First-principles data

trigonal Sn<sub>2</sub>SiS<sub>2</sub>Se<sub>4</sub> (space group P3m1), fixed Sn<sub>2</sub>GeS<sub>2</sub>Se<sub>4</sub> cell | PET-OMAD-S+D3(BJ) (machine-learned potential) (remark: doubtful: it relaxed to a cell whose proportions differ from the given one's by over 8%) | lowest q = 0 optical phonon frequency ν<sub>opt</sub> (minus sign if imaginary): 29.49 cm^-1
tetragonal intermetallic FeNiCu<sub>2</sub> (space group P4mm) | PET-OMat-S (machine-learned potential) | lowest q = 0 optical phonon frequency ν<sub>opt</sub> (minus sign if imaginary): 132.4 cm^-1
tetragonal potassium lithium cadmium selenide (KLiCdSe<sub>2</sub>) (space group I-4m2) | PET-OMAD-S (machine-learned potential) | lowest q = 0 optical phonon frequency ν<sub>opt</sub> (minus sign if imaginary): 61.72 cm^-1
SnGeC6 (space group P3m1) | HSE | lowest q = 0 optical phonon frequency ν<sub>opt</sub> (minus sign if imaginary): 100.8 cm^-1
rhombohedral LaKSSe (space group R3m) | PET-OMat-S (machine-learned potential) | lowest q = 0 optical phonon frequency ν<sub>opt</sub> (minus sign if imaginary): 85.16 cm^-1 | average lattice thermal conductivity at 300 K: 2.732 W/(m K) | phonon thermal conductivity perpendicular to the c-axis at 300 K: 3.506 W/(m K) | lattice thermal conductivity in the c direction at 300 K: 1.185 W/(m K) | direction-averaged lattice contribution to the thermal conductivity at 300 K with every element isotopically pure: 2.756 W/(m K)
tetragonal rubidium cadmium fluoride (Rb<sub>2</sub>CdF<sub>4</sub>) (space group I4/mmm), biaxial ε<sub>∥</sub> = +1.6%, (001) plane | r2SCAN+D3(BJ)-ATM | lowest q = 0 optical phonon frequency ν<sub>opt</sub> (minus sign if imaginary): 51.94 cm^-1 | mean high-frequency relative permittivity: 2.147 | long-wavelength index of refraction (isotropic average): 1.465 | double refraction (n<sub>e</sub> − n<sub>o</sub>): -0.001
tetragonal PbBeGe<sub>2</sub>P<sub>4</sub> (space group I-4), fixed BeCdGe<sub>2</sub>P<sub>4</sub> cell | MACE-MPA-0 (machine-learned potential) | lowest q = 0 optical phonon frequency ν<sub>opt</sub> (minus sign if imaginary): 27.50 cm^-1
cubic cesium tantalum oxide (CsTaO<sub>3</sub>) (space group Pm-3m) | r²SCAN (remark: doubtful) | lowest q = 0 optical phonon frequency ν<sub>opt</sub> (minus sign if imaginary): -276.9 cm^-1
MgMn3SeSTe2 (space group Pm), on the lattice of MgCd3SeSTe2 | r²SCAN | lowest q = 0 optical phonon frequency ν<sub>opt</sub> (minus sign if imaginary): 45.72 cm^-1
BaCrO3 (space group Pm-3m), on the lattice of BaMoO3 | GGA-PBEsol | lowest q = 0 optical phonon frequency ν<sub>opt</sub> (minus sign if imaginary): -326.8 cm^-1
Cu2CdSnS2Te2 (space group Fmm2), at 2 GPa | r²SCAN | lowest q = 0 optical phonon frequency ν<sub>opt</sub> (minus sign if imaginary): 43.09 cm^-1
tetragonal GeSi<sub>4</sub>C<sub>5</sub> (space group I-4m2) | PET-MAD-S 1.6+D3(BJ) (machine-learned potential) | lowest q = 0 optical phonon frequency ν<sub>opt</sub> (minus sign if imaginary): 186.6 cm^-1 | average lattice thermal conductivity at 300 K: 222.8 W/(m K) | phonon thermal conductivity perpendicular to the c-axis at 300 K: 269.3 W/(m K) | direction-averaged lattice contribution to the thermal conductivity at 300 K with every element isotopically pure: 281.4 W/(m K)
tetragonal intermetallic CoCuSn<sub>2</sub> (space group I-4m2) | r²SCAN (remark: doubtful) | lowest q = 0 optical phonon frequency ν<sub>opt</sub> (minus sign if imaginary): 38.13 cm^-1
monoclinic GaTlMg<sub>2</sub>Li<sub>2</sub>O<sub>6</sub> (space group C2) | r²SCAN | lowest q = 0 optical phonon frequency ν<sub>opt</sub> (minus sign if imaginary): 127.2 cm^-1
tetragonal strontium indium oxide (Sr<sub>2</sub>InO<sub>4</sub>) (space group I4/mmm) | SevenNet-0 (machine-learned potential) | lowest q = 0 optical phonon frequency ν<sub>opt</sub> (minus sign if imaginary): 37.67 cm^-1
hexagonal MoP | N12 | lowest q = 0 optical phonon frequency ν<sub>opt</sub> (minus sign if imaginary): 427.5 cm^-1